Simulation summary

crystal, symmetry, method, result
Tl3CaIn3I8, "R-3m, rhombohedral", r2SCAN+rVV10, principal EFG component Vzz at the Tl site 3.51 ×10²¹ V/m²; η of the EFG at Tl 0.43; principal EFG component Vzz at the Ca site 0.064 ×10²¹ V/m²; η of the EFG at Ca 0.00; size of the Ca NMR quadrupolar coupling CQ 0.063 MHz; Ca NQR frequency ν_NQR (highest line) 0.014 MHz
Cu2Au5Si, "Cmcm, orthorhombic", r2SCAN, principal EFG component Vzz at the Cu site 1.31 ×10²¹ V/m²; η of the EFG at Cu 0.72; size of the Cu NMR quadrupolar coupling CQ 6.98 MHz; Cu NQR frequency ν_NQR (highest line) 3.78 MHz; principal EFG component Vzz at the Si site -1.43 ×10²¹ V/m²; η of the EFG at Si 0.70
NaAmBO3, "C2/m, monoclinic", r2SCAN, principal EFG component Vzz at the B site 2.55 ×10²¹ V/m²; η of the EFG at B 0.01; size of the B NMR quadrupolar coupling CQ 2.50 MHz; B NQR frequency ν_NQR (highest line) 1.25 MHz
FePdGa2, P4/mmm, r2SCAN, principal EFG component Vzz at the Fe site 3.86 ×10²¹ V/m²; η of the EFG at Fe 0.00; principal EFG component Vzz at the Ga site 0.78 ×10²¹ V/m²; η of the EFG at Ga 0.00; size of the Ga NMR quadrupolar coupling CQ 3.23 MHz; Ga NQR frequency ν_NQR (highest line) 1.62 MHz
Ir2PdSn4, "R-3m, rhombohedral", r2SCAN, principal EFG component Vzz at the Pd site -11.6 ×10²¹ V/m²; η of the EFG at Pd 0.00; size of the Pd NMR quadrupolar coupling CQ 186 MHz; Pd NQR frequency ν_NQR (highest line) 55.7 MHz
LaPdZn2, "Cmcm, orthorhombic", r2SCAN, principal EFG component Vzz at the La site 7.22 ×10²¹ V/m²; η of the EFG at La 0.33; size of the La NMR quadrupolar coupling CQ 36.0 MHz; La NQR frequency ν_NQR (highest line) 7.62 MHz; principal EFG component Vzz at the Pd site 17.3 ×10²¹ V/m²; η of the EFG at Pd 0.13
FeB-type LaCu, -, r2SCAN, principal EFG component Vzz at the La site 8.15 ×10²¹ V/m²; η of the EFG at La 0.24; size of the La NMR quadrupolar coupling CQ 40.6 MHz; La NQR frequency ν_NQR (highest line) 8.64 MHz; principal EFG component Vzz at the Cu site -6.39 ×10²¹ V/m²; η of the EFG at Cu 0.21
Lu2O2(SO4), "C2/c, monoclinic", r2SCAN, principal EFG component Vzz at the Lu site 17.7 ×10²¹ V/m²; η of the EFG at Lu 0.21; size of the Lu NMR quadrupolar coupling CQ 1491 MHz; Lu NQR frequency ν_NQR (highest line) 318 MHz; principal EFG component Vzz at the S site 1.17 ×10²¹ V/m²; η of the EFG at S 0.26